Calculated properties

Ca3Zr2O7 [Cmc21, orthorhombic]; r2SCAN+rVV10; heat of formation: -3.56 eV/atom
La6Ir2Ag [P-31m, trigonal]; DFT-r2SCAN; heat of formation: -0.46 eV/atom
BiAuS2 [P21/m, monoclinic]; r2SCAN+rVV10; heat of formation: -0.22 eV/atom
NbMn3Pd12 [P4/mmm]; DFT-r2SCAN; heat of formation: -0.37 eV/atom